We ran LDA on the strontium oxide SrO (P6_3mc, hexagonal) and found that its calculated band gap is 2.37 eV. In the lab, SrO (Fm-3m) shows a band gap of 5.7 eV.

When SiH3I (Pmn2_1, orthorhombic) (1.5 GPa) is calculated with HSE06+BSE, the binding energy of the lowest Q = 0 exciton is 0.758 eV and the n(589 nm) with excitonic effects is 2.105.

When Si3CSn2 (Imm2, orthorhombic) (-1.5% biaxial strain parallel to (100)) is calculated with SCAN, the average DOS within approximately ±0.2 eV of the Fermi level is 0.099 states/eV per atom.

We ran r²SCAN on Ti3Pt3Ge2Sn (I-4m2, tetragonal) and found that its density is 10.03 g/cc, its mean NN distance is 2.589 Å, its a-axis length is 4.266 Å, its c is 18.07 Å and its mean Sn-site bond distance (CN = 4) is 2.666 Å.

When the strontium magnesium telluride SrMgTe2 (R-3m, rhombohedral) is calculated with LDA, the elastic stiffness c13 is 31.35 GPa, the elastic stiffness c33 is 76.70 GPa, the elastic stiffness c44 is 31.11 GPa, the Poisson's ratio (Hill) is 0.263, the isotropic aggregate V_P is 3.983 km s⁻¹ and the transverse acoustic velocity v_T in polycrystalline form is 2.260 km s⁻¹.

When MgZrRuRh intermetallic (F-43m, cubic) is calculated with r²SCAN, the formation energy per atom is -0.60 eV per atom.

When CdHg3ZnSe5 (Imm2) is calculated with Stillinger-Weber (force field), the lowest ω_opt(Γ) (< 0 if imaginary) is 36.65 1/cm.

When CsKTl2Pb2 (P4mm) is calculated with HSE, the bulk modulus B_0 is 13 GPa.